According to PBEsol+SOC, CuMnSc₂Si₄ in Amm2, #38 has a net magnetic moment μ of 0.19 Bohr magnetons per atom.

According to r2SCAN, Br₃Np in P6₃/m, #176 (+2.4% biaxial strain parallel to (0001), zero out-of-plane strain) has a net magnetic moment μ of 1.00 Bohr magnetons per atom.

According to r2SCAN, Co₃FeNi₃ in Cm, #8 has a net magnetic moment μ of 1.48 Bohr magnetons per atom.

According to HSE06, D023 MnPd₃ in I4/mmm, #139 (remark: not the ground state) has a net magnetic moment μ of 1.28 Bohr magnetons per atom.